First-principles data

| Formula | Space group | System | Theory | Remark | A_iso(¹³C) [MHz] | Dipolar part of the ¹³C hyperfine interaction, (A∥ − A_iso)/2 [MHz] | Local spin population from Voronoi analysis [electrons] |
|---|---|---|---|---|---|---|---|
| cubic diamond (C) | - | oxygen-vacancy complex (O_{C}–Va_{C}), charge +1, spin 1/2, about Cs symmetry, nucleus: C with 3 C at 1.49 to 1.51 Å, 2.66 Å from the atom with the most spin | DD-PBE0 on HSE06 geometries | may be spin-contaminated | -109 | -37.7 | -0.364 |
| 4H-SiC | P63mc | rhodium incorporated on the silicon sublattice (Rh_{Si}), 4H polytype, charge -1, spin 1, on the hexagonal site of Si, about Cs symmetry, nucleus: C with 3 Si at 1.83 Å and 1 Rh at 2.08 Å, 2.08 Å from the atom with the most spin | DD-PBE0 on HSE06 geometries | the ground state is unsure | 17.3 | 6.77 | 0.175 |